Calculated properties

We ran r2SCAN+rVV10 on BaCdCu<sub>2</sub>O<sub>4</sub> (Cmmm) (remark: doubtful: the cell and its end members may not have kept one structure) and found that its mixing enthalpy with respect to Cmmm BaCu<sub>3</sub>O<sub>4</sub> and Cmmm BaCd<sub>3</sub>O<sub>4</sub> is 94.54 meV atom⁻¹.
We ran LDA+U on BaCd<sub>2</sub>CuO<sub>4</sub> (Amm2) (remark: doubtful: it includes the strain energy of another functional's geometry) and found that its mixing enthalpy with respect to Cmmm BaCu<sub>3</sub>O<sub>4</sub> and Cmmm BaCd<sub>3</sub>O<sub>4</sub> is 65.85 meV atom⁻¹.